{"formula": "tetragonal ZrSiSe(001) on top of orthorhombic TiGe₂(010)", "xc": "r2SCAN+rVV10", "work of interfacial separation [J m-2]": 0.500, "minimum interfacial distance [angstrom]": 2.66, "contact potential difference Φ(ZrSiSe) − Φ(TiGe₂) [eV]": 0.263}
{"formula": "Pnma La2TiO5(001) on P63/mmc InSe(0001)", "xc": "r2SCAN+rVV10", "work of interfacial separation [J m-2]": 0.211, "minimum interfacial distance [angstrom]": 3.25, "interfacial dipole [eV]": -0.547}
{"formula": "CrB-type NiB(010)/orthorhombic GeAsSe(001) stack", "xc": "r2SCAN+rVV10 with HSE06 band edges", "remark": "this method failed a lab check: a barrier's change between two metals on one substrate", "Ec − EF at the interface [eV]": 0.842, "EF − Ev at the interface [eV]": 1.44}
{"formula": "film of rhombohedral RbNdS₂(10-14) on orthorhombic La₄O₄Se₃(110)", "xc": "r2SCAN+rVV10 with HSE06 band edges", "remark": "4f levels left out", "VBO (RbNdS₂ − La₄O₄Se₃) [eV]": -0.0603, "CBO (RbNdS₂ − La₄O₄Se₃) [eV]": 0.786}
{"formula": "film of tetragonal Pb₂ZrTiO₆(100) [perovskite (110)] on orthorhombic ZrGeTe₄(010)", "xc": "r2SCAN+rVV10 with HSE06 band edges", "VBO (Pb₂ZrTiO₆ − ZrGeTe₄) [eV]": -2.18}
{"formula": "cubic GaN(110) on top of orthorhombic Sr₂Nb₂O₇(010)", "xc": "r2SCAN+rVV10", "work of interfacial separation [J m-2]": 0.804, "minimum interfacial distance [angstrom]": 1.98, "interfacial dipole [eV]": 0.452}
{"formula": "film of orthorhombic AlGaN₂(100) [wurtzite (11-20)] on orthorhombic Ag₂O₃(010)", "xc": "r2SCAN+rVV10 with HSE06 band edges", "VBO (AlGaN₂ − Ag₂O₃) [eV]": -0.595, "CBO (AlGaN₂ − Ag₂O₃) [eV]": 2.09}
{"formula": "InSe(0001) (P-6m2) on top of monoclinic SrAl₄O₇(100)", "xc": "r2SCAN+rVV10", "work of interfacial separation [J m-2]": 0.298, "minimum interfacial distance [angstrom]": 2.93, "interfacial dipole [eV]": 0.231}
{"formula": "film of rhombohedral LaAlO₃(10-14) on orthorhombic GeSe(001)", "xc": "r2SCAN+rVV10 with HSE06 band edges", "VBO (LaAlO₃ − GeSe) [eV]": -2.67, "CBO (LaAlO₃ − GeSe) [eV]": 1.25}
{"formula": "P63mc BeO(11-20) on P3121 BeF2(10-11)", "xc": "r2SCAN+rVV10 with HSE06 band edges", "VBO (BeO − BeF₂) [eV]": 4.70, "CBO (BeO − BeF₂) [eV]": 3.23}
{"formula": "cubic NiMnSb(100) on top of rock-salt MgO(100)", "xc": "r2SCAN+rVV10", "remark": "this method failed a lab check: work of separation", "work of interfacial separation [J m-2]": 1.43}
{"formula": "monoclinic TaSb₂(10-1) on top of cubic LaRh₂(100), lattice match 2", "xc": "r2SCAN+rVV10", "work of interfacial separation [J m-2]": 2.45, "minimum interfacial distance [angstrom]": 2.51, "contact potential difference Φ(TaSb₂) − Φ(LaRh₂) [eV]": 0.966}
{"formula": "R-3m RbSmO2(10-14) on Pm-3m SrTiO3(110)", "xc": "r2SCAN+rVV10", "work of interfacial separation [J m-2]": 0.632, "minimum interfacial distance [angstrom]": 2.43, "interfacial dipole [eV]": -1.39}
{"formula": "R32 Ni3Se2(10-11) on P63/mmc Cr2AlC(10-10)", "xc": "r2SCAN+rVV10", "work of interfacial separation [J m-2]": 1.45, "minimum interfacial distance [angstrom]": 2.31, "contact potential difference Φ(Ni₃Se₂) − Φ(Cr₂AlC) [eV]": 0.188}
{"formula": "I4/mmm Bi2O2Te(101) on P42/mnm TiO2(110)", "xc": "r2SCAN+rVV10", "work of interfacial separation [J m-2]": 0.457, "minimum interfacial distance [angstrom]": 2.60, "interfacial dipole [eV]": -0.988}
{"formula": "film of monoclinic SrNb₂O₆(010) on c-BN(110)", "xc": "r2SCAN+rVV10 with HSE06 band edges", "VBO (SrNb₂O₆ − BN) [eV]": -1.68, "CBO (SrNb₂O₆ − BN) [eV]": -2.97}